| Formula | Space group | Theory | Result | lab value |
|---|---|---|---|---|
| NaAlH₄ | I4₁/a | PET-OMAD-S (machine-learned potential) | formation enthalpy -0.14 eV/atom | formation enthalpy = -115.5 kJ/mol (298 K) |
| NiNb2S6 | C2/m | LDA | density of states within about 0.4 eV of the Fermi energy 0.214 states/eV per atom | - |